Computed values

formula	space group	system	theory	remark	relaxed interlayer spacing (layers 1 and 2 from the top) [Å]	relaxed interlayer spacing (layers 2 and 3 from the top) [Å]	relaxed interlayer spacing (layers 3 and 4 from the top) [Å]
Nb3Al	Pm-3n	free-standing 1.5 nm thick (100) film, 11 atomic layers, both faces Al/Nb-terminated	DFT-r2SCAN	magnetic here, unlike the bulk, perhaps spuriously	1.058	1.423	1.303
OsAl	No. 221	unsupported (110) film with a thickness of 1.91 nm, made, 9-layer slab	DFT-r2SCAN	-	2.120	2.105	2.121